Calculated properties

| formula | space group | method | remark | calculated smallest direct gap [eV] |
|---|---|---|---|---|
| PtHgS2 | P3m1 | DFT-PBEsol | doubtful | 1.050 |